Formula  Symmetry  Case  Method  Remark  max. displacement of host atoms [angstrom]
Mg2RhGa  P63/mmc  neutral rhodium self-interstitial, 32 atoms per supercell  r²SCAN  -  0.355
V6Ni7  R-3m  neutral vacancy on the vanadium sublattice (14-fold site), 52 atoms per supercell  r²SCAN  doubtful  1.091
NaInGe  F-43m  neutral germanium self-interstitial, 24 atoms per supercell  r²SCAN  -  0.099
Sc2H2ClBr3  P3m1  neutral vacancy on the scandium sublattice (site 1 of 2), 32 atoms per supercell  HSE06+D3  -  2.353